Computed values

According to DFT (r2SCAN), a carbon substitutional adjacent to interstitial nickel in Si (charge 0, Cs symmetry) (remark: further local modes may be missing) has a mean bond length d_C–Si from the defect C to its 4 nearest Si atoms (64-atom host supercell, 1×1×1 k-mesh) of 2.015 Å and a total magnetic moment (spin contribution) of 0 Bohr magnetons.